DFT results

r2SCAN predicts that the (010) surface of Y4SnTe4 (C2/m) (6.4 Å film) has a specific surface energy of 0.88 J/m2.

r²SCAN+SOC predicts that hexagonal titanium rhodium arsenide TiRhAs (P6̄2m) has a N(E) within ~0.2 eV of EF of 0.542 states/eV per atom.